{"compound": "dissociation step O2(a) → 2 O(a) over Ru(10-15) with an adlayer of 5.9 C2H5 per nm²", "system": "supercell area of 1.35 nm²", "method": "rev-vdW-DF2", "remark": "the layer has a lower arrangement that the search missed; the layer rearranges into a higher form than its reference, and a lower one may exist; the search may have missed a lower arrangement of the layer", "dTS(O–O) of the breaking bond [Å]": 1.58, "TS imaginary mode frequency with a frozen slab (absolute value) [cm-1]": 506, "net adsorbate charge at the transition state from Bader analysis [e]": -0.97, "ΔZPE‡ (forward) [eV]": -0.03}
{"compound": "InGaZnO4 in the amorphous phase", "system": "Ga atom (neighbours O at 1.92, 1.95, 1.98, 2.00 and 2.03 Å; H at 1.83 Å; nearest metal Zn at 2.85 Å; 1.83 Å from the defect) at interstitial H (charge -1; as H on metal; nearest metals Ga at 1.8 Å, In at 1.9 Å, Ga at 2.7 Å, Zn at 3.0 Å and In at 3.1 Å)", "method": "HSE06 ΔSCF on r2SCAN geometries", "remark": "not checked against measurements; a learned potential made the glass; usually not the lowest form at this charge; without the cell's charged background, about 0.2 eV higher per unit of positive charge", "Ga 2p core-level shift (CLS) from the mean Ga binding energy in the pristine film [eV]": -0.50}
{"compound": "CHNH2* → CHNH* + H* on Ni(111)", "method": "harmonic transition-state theory on r2SCAN+rVV10//rev-vdW-DF2", "remark": "the same calculation in rev-vdW-DF2 missed its lab check on barriers", "log10(k1/s⁻¹), forward step, T = 200 °C": 4.6, "log10(k1/s⁻¹), forward step, T = 300 °C": 6.2, "log10(k1/s⁻¹), forward step, T = 400 °C": 7.3, "base-10 logarithm of the per-site reverse rate constant in s⁻¹ at 300 °C and unit coverages": 1.0}
{"compound": "the reaction HCOOH* → HCOO* + H* on Rh(111) precovered with 4.0 CH3C per nm²", "system": "1.01 nm² cell", "method": "harmonic transition-state theory on r2SCAN+rVV10//rev-vdW-DF2", "remark": "the same calculation in rev-vdW-DF2 missed its lab check on clean surfaces' barriers; the slab's lower magnetic state isn't used", "log10(k1/s⁻¹), forward step, T = 200 °C": 12.0, "log10(k1/s⁻¹), forward step, T = 300 °C": 12.2, "log10(k1/s⁻¹), forward step, T = 400 °C": 12.3, "base-10 logarithm of the per-site reverse rate constant in s⁻¹ at 300 °C and unit coverages": 5.0}
{"compound": "OH-terminated a-HfO2 (6.7 OH/nm² before exposure) after taking up 6.7 HF/nm²", "system": "removal of one surface atom as HfF4(g), 1.20 nm² supercell", "method": "r2SCAN+rVV10", "remark": "not checked against measurements; a rebuilt layer, which a real surface needn't reach; an upper bound; one patch of a glass that a learned potential made", "lowest removal energy found among the sites, with any ligands supplied by the surface [eV]": 6.40}
{"compound": "alpha-quartz silica", "system": "Ge(Si)–F(O) complex, charge 0, spin 1/2, about C1 symmetry, nucleus: Si with 4 O at 1.61 to 1.62 Å, 2.98 Å from the atom with the most spin", "method": "hybrid DFT (HSE06)", "remark": "the isotropic part lacks core polarization", "²⁹Si HFC Axx (principal value of smallest magnitude) [MHz]": 3.81, "middle principal silicon-29 HFC value by magnitude [MHz]": 4.26, "²⁹Si A-tensor eigenvalue of greatest magnitude [MHz]": 5.35}
{"compound": "cubic strontium titanate", "system": "B(i) defect, each chemical potential set to the energy per atom of the pure element", "method": "rev-vdW-DF2 with HSE06 band edges", "remark": "a lower state may be missing; not checked against measurements", "E_form (EF at midgap) [eV]": -2.76, "most stable charge state with the Fermi level at midgap [e]": 3}
{"compound": "Mo (110), bare", "system": "full inhibitor layer of 1,3-diisopropylimidazol-2-ylidene (bound by IiPr → C9H15N2* + ½ H2), 1.54 nm² surface unit cell, packing density 2.0 molecules/nm²", "method": "r2SCAN+rVV10", "largest opening diameter after removal of the most weakly bound molecule [Å]": 5.8, "surface coverage θ from the molecules' van der Waals radii": 0.93, "diameter of the largest gap in the layer [Å]": 1.4, "mean height of the topmost atoms of the molecules above the surface [Å]": 5.3}
{"compound": "the reaction NH3* → NH2* + H* on Ir(111) precovered with 3.1 acac per nm²", "system": "1.61 nm² cell, acac: acetylacetonate", "method": "harmonic transition-state theory on RPBE//rev-vdW-DF2", "remark": "the layer rearranges into a higher form than its reference, and a lower one may exist; the layer has a lower arrangement that the search missed; the layer rearranges into a lower form than its reference; the search may have missed a lower arrangement of the layer", "log10(k1/s⁻¹), forward step, T = 200 °C": 0.3, "log10(k1/s⁻¹), forward step, T = 300 °C": 2.6, "log10(k1/s⁻¹), forward step, T = 400 °C": 4.2}
{"compound": "HCN adsorbed on Ni/Si-terminated NiSi(010) (axes b < a < c)", "method": "r2SCAN+rVV10//rev-vdW-DF2", "remark": "the same calculation in rev-vdW-DF2 missed its lab check", "binding energy to the surface (negative if bound) [eV]": -2.07, "E_form (ref. CH4(g), NH3(g), H2(g)) [eV]": 1.52}
{"compound": "XeF2 adsorbed on the clean, buckled-dimer Si(100)-p(2×2) surface", "system": "coverage 0.85 per nm², reacted: split into Xe (unbound) and 2 × F (on Si), 2 Xe-F bonds opened", "method": "r2SCAN+rVV10", "remark": "this method missed its lab check", "reactive chemisorption energy, gas-phase reference (negative = exothermic) [eV]": -8.51}
{"compound": "Zn/1H-WS2 free-standing monolayer with two adjacent top-face S monovacancies (one Zn atom)", "method": "rev-vdW-DF2 on r2SCAN+rVV10 geometries", "remark": "the same calculation in r2SCAN+rVV10 missed its lab check", "E_ads at the most favorable site, referenced to the isolated atom, positive for binding [eV]": 0.15, "saddle-point energy for passing through, measured from the free-atom limit [eV]": 3.69, "most favourable site energy, adatom on the perfect sheet taken as zero [eV]": 0.00, "transition-state energy for passing through the sheet, relative to an adatom on the pristine sheet [eV]": 3.83}
{"compound": "WF6 on the bare RuAl(110) surface", "system": "molecular adsorption, coverage 1.00 nm⁻²", "method": "r2SCAN+rVV10", "remark": "partly dissociated, with a bond stretched by over 18%; at best metastable, as a reacted form is lower in r2SCAN+rVV10", "energy cost of deforming the surface to its adsorbed geometry [eV]": 0.93, "adsorbate strain energy (distortion/interaction analysis) [eV]": 6.55, "interaction energy of the deformed adsorbate and surface [eV]": -9.40, "ΔEc,nl on adsorption (nonlocal dispersion term) [eV]": -0.57}
{"compound": "p-OSG (SiCOH) with 2 CH3 per 3 Si (cell composition Si27C18O45H54)", "system": "reaction Si-O + NH3 → Si-NH2 + H-O of one molecule with one Si-O bond, activated complex for one scissile bond of 1.64 Å, chosen for a low-energy TS, Si under attack linked to 3 O and 1 C, leaving-group O linked to 2 Si at 131° to that bond", "method": "r2SCAN+rVV10", "remark": "the glass is a bond-switching model", "Bader charge on Si at the site of attack [e]": 3.08, "q_Bader(leaving O) [e]": -1.55, "Bader effective charge of the N atom originating from the molecule [e]": -1.46, "net Bader charge on the transferring H [e]": 0.54}
{"compound": "hydroxylated monoclinic ZrO2(-111), with 4.5 bridging OH per nm²", "system": "Mo(CO)6 adsorbed, 1.33 nm² cell, gas at 10 Pa", "method": "transition-state theory on optB88-vdW//r2SCAN+rVV10", "remark": "not checked against measurements", "log10(θ) at adsorption-desorption equilibrium for the intact molecule, 250 °C, reactions ignored": -6.9}
{"compound": "P substituting for one Si atom at a depth of 5.1 Å in Si/Ti-terminated Ti5Si3(0001)", "method": "rev-vdW-DF2", "h_P above the clean-surface top atomic plane [Å]": -5.16, "P displacement from the ideal lattice site [Å]": 0.06, "shortest P–Ti distance [Å]": 2.52, "shortest P–Si distance [Å]": 3.06, "QTAIM charge of P [e]": -1.73, "Δr_max (host atoms) [Å]": 0.07}